crystal  system  functional  remark  Φ_coated − Φ_uncoated [eV]
pristine (0001) facet of Co  ordered monolayer of the carboxylic acid C13H10O2 (R-COOH → RCOO* + ½ H2, R = biphenyl-4-yl), coverage 3.81 molecules nm⁻², 2 per surface cell  rev-vdW-DF2  this kind of calculation missed its lab check; such changes were mostly too negative  -1.59
bare Au(111)  ordered monolayer of the amine C6H7N (R-NH2 → RNH2*, R = phenyl), 4.58 molecules per nm², 2 per cell  BEEF-vdW on rev-vdW-DF2 geometries  this kind of calculation missed its lab check; such changes were mostly too negative; without the herringbone reconstruction; no molecule is bonded to the surface  -0.54
bare (110)-oriented NiAl surface  ordered monolayer of the sulfonic acid C12H26O3S (R-SO3H → RSO3* + ½ H2, R = dodecyl), coverage 4.33 molecules nm⁻², 1 per surface cell  BEEF-vdW on rev-vdW-DF2 geometries  this kind of calculation missed its lab check; such changes were mostly too negative  -1.33
bare (110)-oriented RuAl surface  ordered monolayer of the carboxylic acid C13H23F3O2 (R-COOH → RCOO* + ½ H2, R = 12,12,12-trifluorododecyl), coverage 3.99 molecules nm⁻², 1 per surface cell  optB88-vdW on rev-vdW-DF2 geometries  this kind of calculation missed its lab check; r2SCAN+rVV10's magnetism here may be an artefact; such changes were mostly too negative; noisy by about 0.05 eV  0.14